DFT results

VP$_2$O$_7$ (P2$_1$), neutral vanadium vacancy (Vac$_{\mathrm{V}}$), V-rich growth conditions
functional: r2SCAN+U
formation energy E$_f$: 12.84 eV

La$_5$Pb$_3$ (P6$_3$/mcm)
functional: r²SCAN
bulk modulus K: 46 GPa

Ag8Cd3ZrGe4Te12Se4 (Cm)
functional: r2SCAN+rVV10
volume per atom: 30.4 Å3/atom

Cu2Nb3Se6 (Cmc21)
functional: r2SCAN+rVV10
bulk modulus K: 88 GPa

Sr$_3$Bi$_4$Cu$_2$O$_{12}$ (P1), spin polarization neglected
functional: r²SCAN
calculated energy band gap: 0.31 eV

TiV$_2$O$_4$ (Fd$\bar{3}$m), (310) face
functional: r2SCAN+rVV10
ionization energy (IE) calculated with a semilocal XC functional: 3.65 eV
CBM depth below vacuum (semi-local functional): 2.83 eV

Hg$_4$ZnTeSe$_4$ (I$\bar{4}$m2)
functional: r2SCAN+rVV10
elongation of the Wulff polyhedron: 1
Wulff shape flatness: 1.37
dominant facet family's share of the equilibrium crystal shape (ECS) area: 44 %
area-weighted mean surface energy from the Wulff construction: 0.295 J/m2
ΔE$_f$ (5 nm particle): -0.243 eV per atom
sphericity Ψ of the equilibrium particle shape: 0.90

Sc$_2$HfN$_3$ (P$\bar{3}$m1)
functional: r2SCAN+rVV10
bulk modulus K: 237 GPa

Mo8BrF47 (I4mm)
functional: HSE06+D3
calculated direct gap E$_g$^dir: 3.47 eV
calculated E$_{gap}$ with SO coupling: 3.29 eV
theoretical density: 2.79 g cm⁻³
ΔE vs. competing phases: 28 meV atom⁻¹

NaZnAs (P4/nmm)
functional: r2SCAN+rVV10
E$_{form}$: -0.54 eV per atom

Ge2V2O7 (C2/c)
functional: r2SCAN+U
shear modulus: 44 GPa
elastic modulus: 116 GPa

ZrMnSi (Pnma)
functional: r²SCAN
E$_{form}$: -0.77 eV per atom

K-phase YSiO$_2$N (C2/c), (021) face
functional: r²SCAN
remark: may be polar
surface energy: 1.57 J/m2

Zr$_8$In (I4/mmm)
functional: r2SCAN+rVV10
shear modulus: 42 GPa
elastic modulus: 109 GPa

Zn$_2$GeSe$_4$ (I$\bar{4}$)
functional: r2SCAN+rVV10
theoretical density: 5.26 g cm⁻³
ΔE vs. competing phases: 7 meV atom⁻¹
cohesive energy per atom: 3.20 eV per atom

Zr$_2$TaSi$_2$ (P4/mbm)
functional: r²SCAN
net magnetic moment μ: 0.00 μ_B/atom

iseite (Mn$_2$Mo$_3$O$_8$)
functional: r2SCAN+U
E$_f$(V_O) at the surface: 3.70 eV

L12 CoNi3 (Pm-3m)
functional: r²SCAN
shear modulus: 92 GPa
elastic modulus: 241 GPa

rock-salt YS (Fm-3m), no spin
functional: r2SCAN+rVV10
theoretical density: 4.81 g cm⁻³
cohesive energy per atom: 6.02 eV per atom
total density of states (TDOS) at E$_F$: 0.442 per eV per atom
experiment: YS (Fm-3m): density = 4.83 g/cm³

Sr2Mg2Al15 (R-3m), (11-23) surface
functional: r²SCAN
surface energy: 0.80 J/m2

HfSi$_2$O$_6$ (C2/c)
functional: DD-r2SCANH with spin-orbit coupling
smallest vertical gap relative to the band gap E$_g$, both from DD-r2SCANH: 0.03 eV

Ca3PdGe3 (Cmcm), (021) surface
functional: RPBE
DFT (RPBE) adsorption energy for H*: -0.35 eV

inverse spinel NiAl$_2$O$_4$ (Imma)
functional: r2SCAN+U+rVV10
shear modulus: 119 GPa
elastic modulus: 305 GPa

CaIn$_2$Se$_4$ (Cccm), (011) face
functional: r2SCAN+rVV10
valence band maximum below the vacuum level: 6.37 eV

HfFeAs (Pnma)
functional: r²SCAN
maximum local magnetic moment: 2.47 μ_B
saturation magnetization: 0.00 T
unsigned degree of spin polarisation at E$_F$: 0.00 %
energetic preference for ferromagnetism over the lowest-lying alternative ordering: -32 meV per magnetic atom

CoF$_2$ (P4$_2$/mnm)
functional: r2SCAN+U
E$_{form}$: -2.36 eV per atom
experiment: formation enthalpy = -692 kJ/mol (single crystal, 298 K)

Sr$_2$FePdO$_6$ (R$\bar{3}$)
functional: r²SCAN
maximum local magnetic moment: 3.00 μ_B
saturation magnetization: 0.00 T
unsigned degree of spin polarisation at E$_F$: 0.00 %
energetic preference for ferromagnetism over the lowest-lying alternative ordering: -18 meV per magnetic atom

Ca$_3$Pd$_2$Al$_9$ (Immm)
functional: r2SCAN+rVV10
E$_{form}$: -0.49 eV per atom

Ag$_3$BiTe$_4$ (P$\bar{1}$)
functional: r2SCAN+rVV10
shear modulus: 17 GPa
elastic modulus: 46 GPa

Hf2TaB6 (P6/mmm), (11-21) surface
functional: the study of adsorption in the RPA (on RPBE's orbitals and structures)
RPA energy of CO bound to a single surface atom minus that at its lowest-energy other site: -0.22 eV

Cu$_3$SI (Pnma), (010) face, slab: large
functional: the study of adsorption in HSE06+D4 (starting from r2SCAN+rVV10's structures)
adsorption energy E$_{ads}$ of CO calculated using HSE06 with the D4 dispersion correction: -0.50 eV

Bi$_{14}$Mo$_5$O$_{36}$ (C2)
functional: r²SCAN
E$_{form}$: -1.67 eV per atom